[HSE06 hybrid DFT] rhombohedral intermetallic Ta₂CoAl₃ (No. 166): stiffness matrix element C33 = 374.8 GPa, stiffness matrix element C44 = 125.8 GPa, isotropic Poisson ratio (VRH) = 0.252, polycrystalline longitudinal elastic wave velocity vl = 5.938 km/s, transverse wave speed cT in a polycrystalline solid = 3.421 km/s, Debye characteristic temperature from elastic data = 464.0 K
[r2SCAN meta-GGA] tetragonal barium zirconium nitride BaZrN₂ (No. 129): stiffness matrix element C33 = 138.2 GPa, stiffness matrix element C44 = 36.14 GPa, isotropic Poisson ratio (VRH) = 0.327, polycrystalline longitudinal elastic wave velocity vl = 5.313 km/s, transverse wave speed cT in a polycrystalline solid = 2.693 km/s, Debye characteristic temperature from elastic data = 341.2 K
[GGA-PBEsol] tetragonal hafnium zirconium lithium nitride Hf₂ZrLiN (No. 123): stiffness matrix element C33 = 264.5 GPa, stiffness matrix element C44 = 62.39 GPa, direction-averaged Drude plasma frequency = 4.636 eV, ħω_p,ab = 4.600 eV, c-axis Drude plasma frequency = 4.707 eV, orientationally averaged ρλ figure of merit = 11.82 10⁻¹⁶ Ω m²
[GGA-PBEsol] tetragonal intermetallic BaCuSn₃ (No. 107): stiffness matrix element C33 = 90.39 GPa, stiffness matrix element C44 = 31.78 GPa, isotropic Poisson ratio (VRH) = 0.300, polycrystalline longitudinal elastic wave velocity vl = 3.550 km/s, transverse wave speed cT in a polycrystalline solid = 1.897 km/s, Debye characteristic temperature from elastic data = 213.1 K
[GGA-PBEsol] tetragonal copper mercury lead telluride Cu₂HgPbTe₄ (No. 121): stiffness matrix element C33 = 62.39 GPa, stiffness matrix element C44 = 21.70 GPa, isotropic Poisson ratio (VRH) = 0.354, polycrystalline longitudinal elastic wave velocity vl = 3.112 km/s, transverse wave speed cT in a polycrystalline solid = 1.479 km/s, Debye characteristic temperature from elastic data = 158.9 K
[GGA-PBEsol] tetragonal Al₆P₂As₃Sb (No. 115): stiffness matrix element C33 = 106.2 GPa, stiffness matrix element C44 = 49.41 GPa, isotropic Poisson ratio (VRH) = 0.274, empirically predicted hardness HV = 5.862 GPa, polycrystalline longitudinal elastic wave velocity vl = 6.022 km/s, transverse wave speed cT in a polycrystalline solid = 3.360 km/s
[GGA-PBEsol] hexagonal intermetallic YScNi₄Ga₂ (No. 187): stiffness matrix element C33 = 153.4 GPa, stiffness matrix element C44 = 40.53 GPa, isotropic Poisson ratio (VRH) = 0.319, polycrystalline longitudinal elastic wave velocity vl = 5.051 km/s, transverse wave speed cT in a polycrystalline solid = 2.602 km/s, Debye characteristic temperature from elastic data = 352.3 K
[vdW-DF2] tetragonal intermetallic SrMgZrPt₂ (No. 119): stiffness matrix element C33 = 96.15 GPa, stiffness matrix element C44 = 19.39 GPa, isotropic Poisson ratio (VRH) = 0.348, polycrystalline longitudinal elastic wave velocity vl = 3.464 km/s, transverse wave speed cT in a polycrystalline solid = 1.674 km/s, Debye characteristic temperature from elastic data = 192.4 K
[r2SCAN meta-GGA] tetragonal GdSeF (No. 129): stiffness matrix element C33 = 136.9 GPa, stiffness matrix element C44 = 53.04 GPa, highest spin moment of any atom = 6.973 μB, isotropic Poisson ratio (VRH) = 0.279, polycrystalline longitudinal elastic wave velocity vl = 4.634 km/s, transverse wave speed cT in a polycrystalline solid = 2.567 km/s
[GGA-PBEsol] trigonal calcium scandium copper silicide CaScCu₂Si₂ (No. 164): stiffness matrix element C33 = 100.9 GPa, stiffness matrix element C44 = 45.64 GPa, direction-averaged Drude plasma frequency = 3.679 eV, ħω_p,ab = 3.934 eV, c-axis Drude plasma frequency = 3.109 eV, orientationally averaged ρλ figure of merit = 18.06 10⁻¹⁶ Ω m²
[GGA-PBEsol] LiBa2NTe (P4/mmm): stiffness matrix element C33 = 65.43 GPa, stiffness matrix element C44 = 30.90 GPa, isotropic Poisson ratio (VRH) = 0.236, polycrystalline longitudinal elastic wave velocity vl = 3.930 km/s, transverse wave speed cT in a polycrystalline solid = 2.311 km/s, Debye characteristic temperature from elastic data = 255.3 K
[HISS] trigonal potassium tantalum bismuth oxide K₃Ta₂BiO₉ (No. 164): stiffness matrix element C33 = 337.3 GPa, stiffness matrix element C44 = 151.0 GPa, isotropic Poisson ratio (VRH) = 0.237, polycrystalline longitudinal elastic wave velocity vl = 7.201 km/s, transverse wave speed cT in a polycrystalline solid = 4.230 km/s, Debye characteristic temperature from elastic data = 595.3 K
[GGA-PBEsol] rhombohedral silver lithium strontium phosphide Ag₂Li₂SrP₂ (No. 166): stiffness matrix element C33 = 125.4 GPa, stiffness matrix element C44 = 29.08 GPa, isotropic Poisson ratio (VRH) = 0.264, polycrystalline longitudinal elastic wave velocity vl = 4.640 km/s, transverse wave speed cT in a polycrystalline solid = 2.628 km/s, Debye characteristic temperature from elastic data = 332.2 K
[GGA-PBEsol] WVN2 (P-6): stiffness matrix element C33 = 893.9 GPa, stiffness matrix element C44 = 213.9 GPa, isotropic Poisson ratio (VRH) = 0.229, polycrystalline longitudinal elastic wave velocity vl = 7.786 km/s, transverse wave speed cT in a polycrystalline solid = 4.615 km/s, Debye characteristic temperature from elastic data = 725.4 K
[DFT-LDA] tetragonal Sn₃CGe₂ (No. 119): stiffness matrix element C33 = 117.3 GPa, stiffness matrix element C44 = 53.15 GPa, isotropic Poisson ratio (VRH) = 0.254, empirically predicted hardness HV = 6.522 GPa, polycrystalline longitudinal elastic wave velocity vl = 4.573 km/s, transverse wave speed cT in a polycrystalline solid = 2.628 km/s
[GGA-PBEsol] tetragonal strontium calcium palladium silicide SrCaPd₂Si₂ (No. 99): stiffness matrix element C33 = 77.72 GPa, stiffness matrix element C44 = 34.25 GPa, direction-averaged Drude plasma frequency = 4.273 eV, ħω_p,ab = 4.900 eV, c-axis Drude plasma frequency = 2.599 eV, orientationally averaged ρλ figure of merit = 13.49 10⁻¹⁶ Ω m²
[GGA-PBEsol] tetragonal intermetallic LuMo₅ (No. 123): stiffness matrix element C33 = 287.3 GPa, stiffness matrix element C44 = 82.94 GPa, isotropic Poisson ratio (VRH) = 0.293, polycrystalline longitudinal elastic wave velocity vl = 5.386 km/s, transverse wave speed cT in a polycrystalline solid = 2.916 km/s, Debye characteristic temperature from elastic data = 380.1 K
[GGA-PBEsol] rhombohedral rhodium nickel silicide RhNiSi₄ (No. 166): stiffness matrix element C33 = 269.1 GPa, stiffness matrix element C44 = 44.56 GPa, isotropic Poisson ratio (VRH) = 0.374, polycrystalline longitudinal elastic wave velocity vl = 6.520 km/s, transverse wave speed cT in a polycrystalline solid = 2.928 km/s, Debye characteristic temperature from elastic data = 408.3 K
[HSE06 hybrid DFT] Hf3Au2 (I4/mmm): stiffness matrix element C33 = 165.5 GPa, stiffness matrix element C44 = 89.14 GPa, isotropic Poisson ratio (VRH) = 0.304, polycrystalline longitudinal elastic wave velocity vl = 3.727 km/s, transverse wave speed cT in a polycrystalline solid = 1.976 km/s, Debye characteristic temperature from elastic data = 241.1 K
[HSE06 hybrid DFT] tetragonal hafnium zirconium ruthenium antimonide HfZrRu₂Sb₂ (No. 115): stiffness matrix element C33 = 244.2 GPa, stiffness matrix element C44 = 40.02 GPa, isotropic Poisson ratio (VRH) = 0.372, polycrystalline longitudinal elastic wave velocity vl = 4.721 km/s, transverse wave speed cT in a polycrystalline solid = 2.128 km/s, Debye characteristic temperature from elastic data = 260.8 K
[r2SCAN meta-GGA] tetragonal Cu₂CdSiS₄ (No. 121): stiffness matrix element C33 = 100.2 GPa, stiffness matrix element C44 = 42.05 GPa, isotropic Poisson ratio (VRH) = 0.329, polycrystalline longitudinal elastic wave velocity vl = 5.365 km/s, transverse wave speed cT in a polycrystalline solid = 2.707 km/s, Debye characteristic temperature from elastic data = 338.1 K
[GGA-PBEsol] Nb3Mo3Al2C4 (P3m1): stiffness matrix element C33 = 363.2 GPa, stiffness matrix element C44 = 148.6 GPa, isotropic Poisson ratio (VRH) = 0.263, polycrystalline longitudinal elastic wave velocity vl = 7.303 km/s, transverse wave speed cT in a polycrystalline solid = 4.142 km/s, Debye characteristic temperature from elastic data = 587.3 K
[GGA-PBEsol] Zr4CuZn (P4/mmm): stiffness matrix element C33 = 130.8 GPa, stiffness matrix element C44 = 67.95 GPa, isotropic Poisson ratio (VRH) = 0.345, polycrystalline longitudinal elastic wave velocity vl = 4.809 km/s, transverse wave speed cT in a polycrystalline solid = 2.338 km/s, Debye characteristic temperature from elastic data = 292.1 K
[HSE06 hybrid DFT] tetragonal intermetallic TiZnBi (No. 139): stiffness matrix element C33 = 132.8 GPa, stiffness matrix element C44 = 44.45 GPa, isotropic Poisson ratio (VRH) = 0.228, polycrystalline longitudinal elastic wave velocity vl = 3.982 km/s, transverse wave speed cT in a polycrystalline solid = 2.364 km/s, Debye characteristic temperature from elastic data = 285.4 K